DFT results

We ran derived from a search for surface states (r2SCAN) on Ag2MgSiSe4 (I-42m) and found that its surface-to-bulk band gap ratio (semilocal DFT) is 100 %.

We ran derived from a search for surface states (r2SCAN) on β-SrCN2 (R-3m) and found that its surface-to-bulk band gap ratio (semilocal DFT) is 94 %.

When Bi12GeO20 (I23) is calculated with derived from a search for surface states (r2SCAN) (remark: may differ on a face or cut of like energy), the surface-to-bulk band gap ratio (semilocal DFT) is 95 %.

We ran derived from a search for surface states (r2SCAN+rVV10) on LuAgSe<sub>2</sub> (P2<sub>1</sub>2<sub>1</sub>2<sub>1</sub>) (remark: may differ on a face or cut of like energy) and found that its surface-to-bulk band gap ratio (semilocal DFT) is 100 %.

When Ba<sub>2</sub>Sc<sub>2</sub>O<sub>5</sub> (Pbam) is calculated with derived from a search for surface states (r2SCAN) (remark: may differ on a face or cut of like energy), the surface-to-bulk band gap ratio (semilocal DFT) is 90 %.

When PtSnS (P2<sub>1</sub>3) is calculated with derived from a search for surface states (r2SCAN), the surface-to-bulk band gap ratio (semilocal DFT) is 76 %.

When Er<sub>2</sub>Sn<sub>2</sub>O<sub>7</sub> pyrochlore is calculated with derived from a search for surface states (r2SCAN) (remark: may differ on a face or cut of like energy; a learned potential puts a cut that couldn't be used 0.37 J/m² lower; 4f levels left out), the surface-to-bulk band gap ratio (semilocal DFT) is 21 %.

When YSc3O6 (Ia-3) is calculated with derived from a search for surface states (r2SCAN), the surface-to-bulk band gap ratio (semilocal DFT) is 91 %.